Within r2SCAN+rVV10, CH3NdO7S (P43, no. 78) is found to have a ratio of bulk modulus to shear modulus of 1.71, a longitudinal acoustic velocity of 4.72 km/s, a transverse elastic wave velocity v_t of 2.70 km/s, an average speed of sound of 3.00 km/s, a T_Debye of 408 K and a minimum lattice thermal conductivity κ_min of 1.2 W m-1 K-1.